DFT results

Compound; Space group; System; Theory; Remark; Result
La3MoO6; R-3; -; hybrid DFT (HSE06); without scattering by spins; "lattice thermal conductivity κ_a at 300 K (Boltzmann transport, HSE06 hybrid functional) 7.31 W/(m K); bb component of the lattice thermal conductivity tensor at 300 K (BTE with HSE06 force constants) 7.31 W/(m K); phonon thermal conductivity along c at 300 K from Boltzmann transport calculations with the HSE06 hybrid functional 4.94 W/(m K); mean lattice contribution to the thermal conductivity at 300 K with all elements monoisotopic (Boltzmann equation, HSE06) 6.54 W/(m K); largest eigenvalue of the κ_l tensor at 300 K (HSE06 + BTE) 7.31 W/(m K)"
Ca5I4O8Si2Sn; P1, #1; -; DFT (r2SCAN); -; "pressure coefficient of the mean refractive index 19.88 10⁻³ per GPa; largest stress-optical coefficient 13.19 per TPa; highest AO figure of merit for longitudinal acoustic waves 21.19 10⁻¹⁵ s³/kg; largest Brillouin scattering figure of merit n⁷p²/ρv 408.2 10⁻⁹ m² s/kg"
Au5Pb; P6/mmm, #191; -; DFT (PBEsol); -; "crystallographic density D_x 16.18 g/cm3; E_compound − E_competing phases 60 meV per atom; DOS at E_F 0.35 per eV per atom"
La2O4STh; R-3m, #166; temperature: 300; Boltzmann equation in PET-MAD, on a structure that the potential relaxed and DFT didn't; -; "mean lattice thermal conductivity κ_L at 300 K (BTE, machine learning potential) 6.43 W/(m K); BTE-calculated κ_latt in the direction of easiest heat flow at 300 K (ML interatomic potential) 7.68 W/(m K); LTC in the most thermally resistive direction at 300 K from the phonon Boltzmann equation with MLIP force constants 3.94 W/(m K); κ_L anisotropy (max/min) at 300 K from the phonon BTE with an ML potential 1.95; MLIP-BTE average κ_lat at 300 K with no isotope scattering 6.44 W/(m K); MLIP-BTE average phonon linewidth normalized by frequency at 300 K 2.00 %"
Mg3ZnGe4As8; P-4; -; r²SCAN+rVV10; -; formation energy from the elements -0.30 eV/atom
GaGe2Ni4PZr4; I-42m, #121; -; DFT (r2SCAN); -; formation energy from the elements -0.87 eV/atom
ZrW2N4; Pnnm; (130) surface; DFT (r2SCAN); -; surface energy per unit area 2.42 J m-2
CF8Si; P-43m, #215; -; hybrid DFT (HSE06); -; computed energy gap 10.55 eV
(010) As4Co4Cs surface; Cmmm, #65; NSP calculation; DFT (r2SCAN); -; work function 1.45 eV
TiTaN2; P63/mmc; -; DFT (r2SCAN); -; "rms group velocity of electrons at the Fermi energy 3.87 10⁵ m/s; plasma frequency for light polarized along a 3.91 eV; unscreened plasma frequency along b 3.91 eV; c-axis plasma frequency 4.85 eV"
MgMoO6Pb2; Fm-3m, #225; -; r²SCAN+U; -; average volume per atom 12.6 Å^3/atom
ordered BeSn0.5Ge0.5P2; I-4, #82; -; DFT (r2SCAN); -; "modulus of rigidity 62 GPa; Young's modulus 149 GPa"
RbSb2Zn2; I4/mmm, #139; -; DFT (r2SCAN); -; "modulus of rigidity 14 GPa; Young's modulus 37 GPa"
BF3; P6_3/m, #176; -; BSE on r²SCAN; -; B K-edge linear dichroism 34.80 Mb
TiNb6Al; R-3m; (13-41) surface; DFT (PBEsol); -; surface energy per unit area 2.44 J m-2
Be2ClP; Cc, #9; -; DFT (r2SCAN); -; formation energy from the elements -0.69 eV/atom